According to r2SCAN+U, SrV6O11 in Cc has a logarithmic volume derivative of the magnetic moment of 0.23 and an inverse volume compressibility of 191 GPa.

At the r2SCAN level, FeCoRuSi in F-43m shows a logarithmic volume derivative of the magnetic moment of 0.28 and an inverse volume compressibility of 241 GPa.

According to r2SCAN, SrRu$_{2}$O$_{8}$ in R-3 has a logarithmic volume derivative of the magnetic moment of 0.05 and an inverse volume compressibility of 24.3 GPa.

At the r2SCAN level, W$_{4}$FeIr$_{5}$ in P4/mmm shows a logarithmic volume derivative of the magnetic moment of 0.59 and an inverse volume compressibility of 334 GPa.

At the r2SCAN level, Ti$_{4}$NbCo in P4/mmm shows a logarithmic volume derivative of the magnetic moment of 2.02 and an inverse volume compressibility of 134 GPa.

According to r2SCAN, Y$_{3}$Co$_{13}$B$_{2}$ in P6/mmm has a logarithmic volume derivative of the magnetic moment of 0.96 and an inverse volume compressibility of 160 GPa.

At the r2SCAN level, La$_{2}$ZrCo$_{9}$ in R-3m shows a logarithmic volume derivative of the magnetic moment of 0.93 and an inverse volume compressibility of 119 GPa.

According to r2SCAN+rVV10, Sr3Ca2Bi3 in P63/mcm has a logarithmic volume derivative of the magnetic moment of -0.15 and an inverse volume compressibility of 32.5 GPa.

According to r2SCAN+U, LaCr$_{3}$Ti$_{4}$O$_{12}$ in Im-3 has a logarithmic volume derivative of the magnetic moment of 0.11 and an inverse volume compressibility of 220 GPa.

At the r2SCAN+U level, BaSr$_{4}$Fe$_{5}$O$_{15}$ in Cmmm shows a logarithmic volume derivative of the magnetic moment of 0.27 and an inverse volume compressibility of 160 GPa.

At the r2SCAN level, V$_{2}$Co$_{3}$Ir$_{3}$ in Pmmm shows a logarithmic volume derivative of the magnetic moment of 4.63 and an inverse volume compressibility of 242 GPa.

According to r2SCAN, Ni$_{2}$CuAgN in P4/mmm has a logarithmic volume derivative of the magnetic moment of 3.74 and an inverse volume compressibility of 191 GPa.